1. ordered InTe$_{0.5}$Se$_{0.5}$ (space group #160), free-standing 2D crystal, 2L: PBE+D3(BJ) (remark: doubtful) ionisation energy 5.57 eV
2. Si4SnGe3 (space group Pm): GGA-PBE ρ 3.986 g cm⁻³, nearest-neighbor distance averaged over all atoms 2.426 Å, lattice parameter a 7.008 Å, b 4.038 Å, lattice constant c 7.018 Å, β angle of the conventional unit cell 109.7 °
3. C$_3$Si$_5$(010) slab (space group #8), slab thickness = 8.0 Å: PBE+D3(BJ) (remark: doubtful: the cells may differ in a second way, such as a distortion that only some of them made, so their differences needn't come from the stated change) electronic DOS in a window of about ±0.2 eV centered on the Fermi energy 0.086 states/eV per atom
4. gallium mononitride (GaN), neutral nitrogen self-interstitial, gallium-rich, 36 atoms/cell: PET-OMat-S+D3(BJ) (machine-learned potential) ΔE$_f$ 5.55 eV